First-principles data

At the PBEsol level, rhombohedral HgK4P2 in R-3m, rhombohedral ((11-20) biaxial strain, ε_∥ = +1%, ε_⊥ = 0) shows a total energy per atom referenced to zero strain of 0.917 meV per atom and a mean in-plane stress σ_∥ (positive = tensile) of 0.443 GPa.
At the HSE06+BSE level, calcium ferrite-type CaAl2O4 in Pnma shows an index of refraction at 589 nm (excitons included) of 1.885. Experiment gives CaAl2O4 (P21/c) a refractive index of 1.643 (at 589 nm).